Simulation summary

DFT-PBE predicts that Fe$_{3}$Mn (space group #166) has a net magnetic moment of 1.77 μB/atom.
BLYP gives the (100) surface of PdNi2 (space group Immm) (6.6 Å film) a net magnetic moment of 0.60 μB/atom.
DFT-PBEsol predicts that the (1 0 0) facet of Cu$_{3}$Mn$_{2}$ (space group #12) (11.0 Å slab) has a net magnetic moment of 1.42 μB/atom.
DFT-PBE gives ZnFeNa$_{2}$As$_{2}$ (space group #115) (remark: not the ground state) a net magnetic moment of 0.51 μB/atom.